First-principles data

crystal; symmetry; theory; density of states N(E) averaged over approximately EF ± 0.2 eV [states/eV per atom]
GeTe2; No. 164; DFT (LDA); 0.557
HfTiCu4Al2; P-6m2; BEEF-vdW; 0.405